Simulation summary

We ran r2SCAN on EuSrAsI (space group R3m) (+4.5% shear strain between [1-100] and [0001]) and found that its net magnetization is 1.8 μ_B/atom.